We ran B3LYP-D3(BJ) energies with OrbMol vibrations in transition-state theory on B(C(F)F)Cl2, 150 °C and found that its log10 of the oxide selectivity is -4.91. We ran B3LYP-D3(BJ) energies with OrbMol vibrations in transition-state theory on TDMAT at 250 °C and found that its log10 of the oxide selectivity is 8.23. When (CH3)2BSCH3 (T = 200 °C) is calculated with B3LYP-D3(BJ) saddle energies with OrbMol vibrations in transition-state theory, the log10 of the oxide selectivity is 0.47. We ran B3LYP-D3(BJ) saddle energies with OrbMol vibrations in transition-state theory on the (MeNH)2GeMe2 precursor at a temperature of 330 °C and found that its log10 of the oxide selectivity is 6.96. We ran B3LYP-D3(BJ) saddle energies with OrbMol vibrations in transition-state theory on Me2NSiH2Me (T = 300 °C) and found that its log10 of the oxide selectivity is 6.60. When BMe(SC(C)(C)C)(SC(C)C), 150 °C is calculated with B3LYP-D3(BJ) saddle energies with OrbMol vibrations in transition-state theory, the log10 of the oxide selectivity is 0.12. We ran B3LYP-D3(BJ) energies with OrbMol vibrations in transition-state theory on SiEt3(OMe), 120 °C and found that its log10 of the oxide selectivity is 4.93. When germyldimethylamine at a process temperature of 120 °C is calculated with B3LYP-D3(BJ) energies with OrbMol vibrations in transition-state theory, the log10 of the oxide selectivity is 9.14. When the MeNHGeMe3 precursor at a temperature of 150 °C is calculated with B3LYP-D3(BJ) saddle energies with OrbMol vibrations in transition-state theory, the log10 of the oxide selectivity is 10.7. We ran B3LYP-D3(BJ) saddle energies with OrbMol vibrations in transition-state theory on trifluoro(methylamino)silane at 200 °C and found that its log10 of the oxide selectivity is 2.26. We ran B3LYP-D3(BJ) saddle energies with OrbMol vibrations in transition-state theory on GeMe3(NEt2), 100 °C and found that its log10 of the oxide selectivity is 12.4.